First-principles data

formula & space group & method & frequency of the lowest Γ-point optical mode (negative values denote imaginary frequencies) [1/cm] \\
\hline
Ta7Fe & Im-3m & HSE12s & 56.61 \\
Cu2PbSe2Te & Imm2 & PET-MAD-S 1.6 (machine-learned potential) & 37.35 \\